First-principles data

gaseous Mn(EtCp), name: (ethylcyclopentadienyl)manganese by G0W0@ωB97X-D3(BJ)//ωB97X-D3(BJ) (remark: not checked against measurements) -> binding energy of occupied level 19, counted from the highest, with levels of like energy grouped 13.9 eV, binding energy of occupied level 20, counted from the highest, with levels of like energy grouped 14.6 eV, binding energy of occupied level 21, counted from the highest, with levels of like energy grouped 15.4 eV, binding energy of occupied level 22, counted from the highest, with levels of like energy grouped 16.7 eV, binding energy of occupied level 23, counted from the highest, with levels of like energy grouped 17.6 eV, binding energy of occupied level 24, counted from the highest, with levels of like energy grouped 18.0 eV
ZnInGaO4 (R3m, No. 160), substitutional Sc impurity at the In site, ordered model, neutral by r2SCAN + T-matrix (remark: not checked against measurements; the real, disordered material conducts heat much less well) -> lowest resonant phonon-scattering frequency, sharp or broad, from the scattering phase shifts 3.1 THz
solid Os(C14H15)(C5Me5) (C14H15 has SMILES Cc1c2c(c(C)[c-]3cccc13)CCC2), molecular crystal, space group P-1, 2 formula units per primitive cell, hypothetical packing copied from the Ru analogue by rev-vdW-DF2 -> mean bond length ⟨d(Os–C)⟩ 2.203 angstrom, shortest intermolecular carbon–carbon contact distance 3.15 angstrom, intermolecular d_min(C···H) 2.60 angstrom, shortest intermolecular hydrogen–hydrogen contact distance 2.10 angstrom
amorphous Ga-Zn oxide (Ga:Zn = 1:1), O atom (bonded to 1 Ga and 2 Zn; 3.10 Å from the defect) at an O vacancy holding one H (charge -1; as H on metal; the missing O was bonded to 2 Ga and 1 Zn; nearest metals Ga at 1.7 Å, Ga at 2.0 Å, Zn at 2.2 Å, Ga at 3.6 Å and Ga at 3.6 Å) by r2SCAN (remark: such values missed their lab check; a learned potential made the glass; metals trap two of the electrons) -> NQCC C_Q for ¹⁷O 4.77 MHz, asymmetry parameter of the nuclear quadrupole interaction 0.45
gaseous Nb(NtBu)H3, name: (tert-butylimido)trihydridoniobium by binary-encounter-Bethe (BEB) theory on G0W0 levels//ωB97X-D3(BJ) (remark: not checked against measurements) -> Maxwell-averaged electron ionisation rate coefficient ⟨σv⟩ at Te = 2 eV 5.2e-16 m³/s, Maxwell-averaged electron ionisation rate coefficient ⟨σv⟩ at Te = 3 eV 4.4e-15 m³/s, Maxwell-averaged electron ionisation rate coefficient ⟨σv⟩ at Te = 5 eV 2.9e-14 m³/s, Maxwell-averaged electron ionisation rate coefficient ⟨σv⟩ at Te = 10 eV 1.5e-13 m³/s
antiferrodistortive SrTiO3, substitutional Mo impurity at the Ti site, net spin 0 μB at charge +2 and 1 μB at charge +1 by HSE06 (remark: depends on the cell's size; may include a distortion of the host itself; such values missed their lab check) -> PL FWHM (0 K, hole capture, initial charge +1) 0.57 eV
Mo3Si (Pm-3n, No. 223), substitutional In impurity at the Mo site, rich limits set by the pure elements or spontaneous vacancies, ignoring other compounds by optB86b-vdW on r2SCAN geometries (remark: not checked against measurements) -> solution energy of In under Mo-rich conditions, relative to bulk In 3.28 eV, solution energy of In under Si-rich conditions, relative to bulk In 2.87 eV
In-Zn-O in the amorphous phase (In:Zn at. ratio 1:5), O atom (bonded to 4 Zn; 3.17 Å from the defect) at interstitial H (charge +1; as a hydroxyl; nearest metals Zn at 2.4 Å, Zn at 2.4 Å, Zn at 2.5 Å, Zn at 2.8 Å and Zn at 2.8 Å) by r2SCAN (remark: such values missed their lab check; a learned potential made the glass) -> NQCC C_Q for ¹⁷O 3.80 MHz, asymmetry parameter of the nuclear quadrupole interaction 0.35